Compound, Symmetry, Theory, Enthalpy of mixing ΔH_mix from the F-43m end members LiMgAs and LiMgBi [meV/atom]
Li2Mg2BiAs, P-4m2, PBEsol+D3, 28.48